{"compound": "Se center in Al48N48 at +1.25% lattice strain", "method": "HSE (32% exact exchange)", "formation energy ΔE_f from strain-free parent binaries [meV per cation]": 0}